{"compound": "Sc4AsSbBi2", "space_group": "P2/m", "system": "Sb-site Sn (Sn(Sb)), 1 in 4", "method": "BEEF-vdW", "remark": "doubtful: it includes the strain energy of another functional's geometry", "ΔE_sub [eV]": 1.03}
{"compound": "thortveitite-type Sc2Ge2O7", "system": "Sc-site W (W(Sc)), 1 in 8", "method": "DFT-r2SCAN", "theoretical largest gap near E_F [eV]": 3.347, "theoretical electronic gap between occupied and empty levels [eV]": 1.344}
{"compound": "BaSr2Cu", "system": "(11-20) thin film, about 9 Å thick (on the ordered crystal's own axes), with Ca for the outermost Ba", "method": "DFT-HSE06", "work function φ [eV]": 2.62}
{"compound": "BaMgSe2O8", "space_group": "R-3", "method": "DFT-r2SCAN", "remark": "doubtful", "harmonic mean of the directional hole effective masses [m_0]": 2.797}
{"compound": "MAX-phase V2GaC", "system": "vanadium-site Mo (Mo(V)), 1 in 16", "method": "DFT-HSE06", "N(E) within ~0.4 eV of E_F [states/eV per atom]": 0.401}
{"compound": "MgTe", "space_group": "R-3m", "system": "two-dimensional structure, 2 layers", "method": "HSEsol", "conduction band minimum below the vacuum level [eV]": 3.04}
{"compound": "URuGa", "space_group": "P-62m", "method": "DFT-r2SCAN", "total magnetic moment per atom [μ_B/atom]": 0.68}
{"compound": "Mn6Ge2P", "space_group": "P-62m", "method": "DFT-HSE06", "N(E) within ~0.4 eV of E_F [states/eV per atom]": 0.373, "spin polarisation in the vicinity of the Fermi level [%]": -14.26, "maximum site-projected spin moment [μ_B]": 3.693}